DFT results

The initial uptake of dicarbonyl(methylcyclopentadienyl)(nitrosyl)molybdenum after the inhibitor acetic acid (100 Pa; a layer with a one-molecule gap in each cell wherever it stays) on bare Mo(110) vs. amorphous Si3N4, NH2 and NH densities 4.3 and 4.3 nm⁻² (p_precursor = 10 Pa) was studied in transition-state theory on rev-vdW-DF2//r²SCAN+rVV10 (no better than guessing on published processes) (remark: this method missed its lab check on sticking probabilities; first steps on ideal surfaces, not a film's selectivity; one patch of a glass that a learned potential made; the slab has a lower form; this approach missed its lab check on selectivity), where its log10 of the uptake rate on Mo(110) over that on Si3N4 (150 °C) equals 16.9.